First-principles data

At the PET-OMat-S (machine-learned potential) level, Ag5Au2SnSb (space group Imm2) shows an atomic volume of 20.4 A^3/atom.

According to r²SCAN+D3(BJ), monoclinic Zr2Sn3Se10 (space group C2/m) (-1.6% [010] uniaxial strain) has a strain energy Es of 2.379 meV per atom and a uniaxial stress (tension positive) of -1.813 GPa.

At the DFT-PBEsol level, tetragonal Pt2Pd8MgInGe2 (space group I4/mmm) shows a calculated VBM–CBM gap of 0.00 eV.

At the DD-RSH-CAM level, zinc-blende BeS (space group F-43m) (+1.5% biaxial (111) strain at constant perpendicular cell length) shows a calculated Eg (direct) of 7.196 eV.

Experimentally, Pd (fcc, Fm-3m) has a bulk modulus of 193 GPa (298 K, from elastic constants). According to PET-MAD-S 1.6 (machine-learned potential), dhcp Pd (space group P63/mmc) has a bulk modulus K of 171 GPa.

At the TPSS level, KTiTe2 (space group R3m) (on the lattice of KZrTe2) shows a N(E) within ~0.2 eV of EF of 0.668 states/eV per atom, an average Fermi velocity of 1.015 10⁵ m/s, a DOS spin polarization near EF of 99.10 % and a largest local magnetic moment (spin contribution) of 0.889 μ_B.

Experimentally, CuInSe2 (I-42d) has a formation enthalpy of -200 kJ/mol. At the DFT-PBEsol level, chalcopyrite CuInSe2 shows a heat of formation of -0.34 eV/atom.

At the DFT-r2SCAN level, rhombohedral CaPd4O8 (space group R-3m) ((0001) biaxial strain, ε = +1.5%) shows an atomic volume of 14.3 A^3/atom.